Computed values

* InLiSi₂O₆ pyroxene: r²SCAN electron effective mass 0.48 mₑ